| compound | system | method | remark | log10 of the equilibrium fractional coverage of the molecular (non-dissociated) precursor state at 250 °C, ignoring its reactions |
|---|---|---|---|---|
| amorphous SiO2 with 4.1 OH per nm² | tetrakis(dimethylamido)molybdenum adsorbed, 1.45 nm² cell, gas at 10 Pa | transition-state theory on ωB97M-V//r2SCAN+rVV10 | not checked against measurements; one patch of a glass that a learned potential made; the slab has a lower form | -3.7 |
| amorphous Al2O3 film surface with an areal OH density of 7.2/nm² | pentakis(dimethylamido)tantalum adsorbed, 1.11 nm² cell, gas at 10 Pa | transition-state theory on r2SCAN+rVV10 | not checked against measurements; crowded by its periodic images; includes a rearrangement of the surface; one patch of a glass that a learned potential made; the slab has a lower form | -3.5 |
| clean (110) surface of tungsten | tetrakis(dimethylamido)zirconium adsorbed, 1.13 nm² cell, gas at 10 Pa | transition-state theory on optB88-vdW//r2SCAN+rVV10 | not checked against measurements | 0.0 |
| clean (0001) surface of ruthenium | methoxo(methyl)bis(methylcyclopentadienyl)hafnium adsorbed on a full inhibitor layer of butylphosphonic acid (bound by BuPO3H2 → PC4H10O3* + ½ H2; 5.7 per nm²), 1.57 nm² cell, gas at 10 Pa | transition-state theory on r2SCAN+rVV10 | not checked against measurements; the reference layer relaxed to a lower form; with estimated vibrations | -9.3 |
| clean (111) surface of copper | HfCl4 adsorbed on a full inhibitor layer of diethyl sulfide (bound by Et2S → C4H9S* + ½ H2; 2.7 per nm²), 1.48 nm² cell, gas at 10 Pa | transition-state theory on rev-vdW-DF2//r2SCAN+rVV10 | not checked against measurements; the inhibitors move aside, over an unknown barrier; with estimated vibrations | -6.6 |
| amorphous Si3N4 with surface densities of 4.3 NH2 and 4.3 NH per nm² | methoxo(methyl)bis(methylcyclopentadienyl)hafnium adsorbed on a full inhibitor layer of acetic acid (bound by AcOH + NH2* → C2H3O2* + NH3; 4.3 per nm²), less one molecule per cell,, 1.16 nm² cell, gas at 10 Pa | transition-state theory on r2SCAN+rVV10 | not checked against measurements; one patch of a glass that a learned potential made; the slab has a lower form; with estimated vibrations | -5.5 |
| TiN(111):F (one F in each N site of the next layer to grow) | bis(cyclopentadienyl)ruthenium adsorbed, 0.93 nm² cell, gas at 10 Pa | transition-state theory on r2SCAN+rVV10 | not checked against measurements | -8.1 |
| clean (110) surface of molybdenum | HfCl4 adsorbed on a full inhibitor layer of (dimethylamino)trimethylsilane (bound by SiMe3(NMe2) → SiC5H14N* + ½ H2; 2.0 per nm²), less one molecule per cell,, 1.54 nm² cell, gas at 10 Pa | transition-state theory on optB88-vdW//r2SCAN+rVV10 | not checked against measurements; with estimated vibrations | 0.0 |
| amorphous HfO2 film surface with an areal OH density of 6.7/nm² | H2 adsorbed on a full inhibitor layer of butanethiol (bound by BuSH + OH* → C4H9S* + H2O; 3.3 per nm²), 1.19 nm² cell, gas at 10 Pa | transition-state theory on r2SCAN+rVV10 | this method missed its lab check on layers' densities and losses; one patch of a glass that a learned potential made | -8.2 |